Computed values

compound; case; functional; remark; Ea from the adsorbed state [eV]
a-Al2O3 (7.2 OH/nm²); reaction OH* + triazole → C2H2N3* + H2O (triazole = 1,2,4-triazole), 1.11 nm² of surface per supercell; r2SCAN+rVV10; "this method missed its lab check on barriers; a lower path may exist; includes a surface proton's move; one patch of a glass that a learned potential made; other bonds change too; the slab has a lower form"; 1.05